Within DFT-r2SCAN, TiP-type HfP is found to have a net magnetization of 0.0 μB per atom.